Calculated properties

r2SCAN+rVV10 gives Sc-substituted wurtzite GaN (33.3% cation-site substitution) (σ = 0, Ga32Sc16N48 SQS (one configuration), lowest path found for P reversal of 48 f.u., no constraint on the path) (remark: not checked against measurements) a polarisation switching barrier of 88.1 meV per formula unit.
HSE06 on r2SCAN+rVV10 geometries predicts that vacancy-compensated Gd-doped Pca2₁ ZrO2, Gd on 6.25% of cation sites and vacancies on 1.56% of O sites ((001) thin film, -1% epitaxial strain, one Zr30Gd2O63 SQS supercell, lowest unconstrained path found for ferroelectric switching of 32 f.u.) (remark: not checked against measurements) has a polarisation switching barrier of 17.7 meV per formula unit.
DFT (LDA) predicts that polar orthorhombic (Pca21) ZrO2 with Sc on 6.25% of the cation sites and compensating vacancies on 1.56% of the O sites ((001) film at +2% biaxial strain, one quasi-random Zr30Sc2O63 cell, uniform polarization reversal with oxygen crossing the cation planes, through Pbcm) (remark: not checked against measurements) has a polarisation switching barrier of 129.5 meV per formula unit, an energy difference between the reversed and initial states at fixed dopant positions of 1.6 meV per formula unit and a spontaneous polarization Ps (half the switched charge along c) of 67.2 μC/cm².
DFT-r2SCAN gives wurtzite GaN with Sc on 50% of the cation sites ((0001) film at +3% biaxial strain, one quasi-random Ga24Sc24N48 cell, uniform polarization reversal through the layered hexagonal structure) (remark: not checked against measurements) a polarisation switching barrier of 72.2 meV per formula unit and an energy difference between the reversed and initial states at fixed dopant positions of 2.2 meV per formula unit.
HSE06 on r2SCAN+rVV10 geometries predicts that Pca2₁ Hf0.5Zr0.5O2 with 6.25% Sn on the cation sites (σ = 0, Hf15Zr15Sn2O64 SQS (one configuration), lowest path found for P reversal of 32 f.u., no constraint on the path) (remark: not checked against measurements) has a polarisation switching barrier of 68.0 meV per formula unit.
r2SCAN+rVV10 gives polar orthorhombic (Pca21) Hf0.5Zr0.5O2 ((001) thin film, -1% epitaxial strain, one Hf16Zr16O64 SQS supercell, lowest unconstrained path found for ferroelectric switching of 32 f.u.) (remark: not checked against measurements) a polarisation switching barrier of 33.2 meV per formula unit.
HSE06 on r2SCAN+rVV10 geometries gives Ge-doped o-ZrO2 (Pca2₁) at 12.5% of the cation sites, with the dopants layered in successive adjacent cation planes perpendicular to a (stress-free Zr28Ge4O64 supercell, lowest-barrier unconstrained polarization reversal pathway found in 32 f.u.) (remark: not checked against measurements) a polarisation switching barrier of 16.6 meV per formula unit.
r2SCAN+rVV10 predicts that wurtzite GaN co-doped with Mg (4.17% of cation sites) and Zr (4.17% of cation sites) (stress-free, one Ga44Mg2Zr2N48 SQS, homogeneous ferroelectric reversal along the path through the layered-hexagonal nonpolar reference) (remark: not checked against measurements) has a polarisation switching barrier of 414.7 meV per formula unit, an energy difference between the reversed and initial states at fixed dopant positions of 0.8 meV per formula unit and a spontaneous polarization Ps (half the switched charge along c) of 130.8 μC/cm².
DFT (LDA) predicts that Pca2₁ ZrO2 with 6.25% Ti on the cation sites ((111) thin film, -3% epitaxial strain, one Zr30Ti2O64 SQS supercell, lowest unconstrained path found for ferroelectric switching of 32 f.u.) (remark: not checked against measurements; the path passes a structure below both polar states) has a polarisation switching barrier of 12.5 meV per formula unit.
HSE06 on r2SCAN+rVV10 geometries gives wurtzite AlN with Zn on 4.17% of the cation sites and Ti on 4.17% of the cation sites (stress-free, one quasi-random Al44Zn2Ti2N48 cell, uniform polarization reversal through the layered hexagonal structure) (remark: not checked against measurements) a polarisation switching barrier of 203.6 meV per formula unit.
DFT-r2SCAN gives Dy-substituted wurtzite GaN (33.3% cation-site substitution) (σ = 0, Ga32Dy16N48 SQS (one configuration), lowest path found for P reversal of 48 f.u., no constraint on the path) (remark: not checked against measurements) a polarisation switching barrier of 51.7 meV per formula unit.
r2SCAN+rVV10 gives vacancy-compensated Sc-doped Pca2₁ Hf0.5Zr0.5O2, Sc on 6.25% of cation sites and vacancies on 1.56% of O sites ((001) thin film, -1% epitaxial strain, one Hf15Zr15Sc2O63 SQS supercell, lowest unconstrained path found for ferroelectric switching of 32 f.u.) (remark: not checked against measurements; the path passes a structure below both polar states) a polarisation switching barrier of 31.4 meV per formula unit.
r2SCAN+rVV10 gives vacancy-compensated Sr-doped Pca2₁ HfO2, Sr on 3.12% of cation sites and vacancies on 1.56% of O sites (Hf31SrO63 SQS (one configuration), (001) film strained biaxially by +3%, collective polarization reversal with role reversal of polar and spacer layers) (remark: not checked against measurements; the path passes a structure below both polar states) a polarisation switching barrier of 9.8 meV per formula unit.
RPA@r2SCAN on r2SCAN+rVV10 geometries gives polar orthorhombic (Pca21) HfO2 ((001) film at +3% biaxial strain, uniform polarization reversal with oxygen crossing the cation planes, through Pbcm) (remark: not checked against measurements) a polarisation switching barrier of 172.9 meV per formula unit.